First-principles data

[OFR2] TiVC (Cm) (remark: doubtful: it includes the strain energy of another functional's geometry): formation energy from the elements = -0.62 eV per atom
[vdW-DF3-opt2] Ni₃Cu₂Ge (Cmmm): DOS near EF (about ±0.2 eV) = 0.409 states/eV per atom